Calculated properties

Crystal, Symmetry, System, Method, Result
V2Fe3Al, P4/mmm, -, DFT-PBEsol, total magnetic moment per atom 0.13 Bohr magnetons per atom
YAlI, P-3m1, -, r2SCAN+D3(BJ), calculated density 4.507 g/cc; ⟨dNN⟩ 2.897 Å; a-axis lattice constant 4.250 Å; cell length c 11.44 Å; Al-site bond length averaged over the 3 nearest neighbours 2.489 Å
YSH, P-6m2, -, DFT-r2SCAN, heat of formation -1.79 eV per atom
Cs2LiVI6, P-3m1, -, vdW-DF2, total magnetic moment per atom 0.20 Bohr magnetons per atom
BaAuP, P-6m2, -, r2SCAN-L, calculated energy gap 0.00 eV
MoPd4, I4/m, -, MACE-MPA-0 (machine-learned potential), frequency of the lowest Γ-point optical mode (negative values denote imaginary frequencies) 103.8 1/cm
Li2TeF6, P-31m, P-31m order with 33% unlike pairs, HSE06+BSE, exciton binding energy (lowest direct state) 1.140 eV; lowest dipole-allowed exciton energy 2.339 eV
Ag2SiTe3, Cc, -, DFT-HSE06, heat of formation -0.17 eV per atom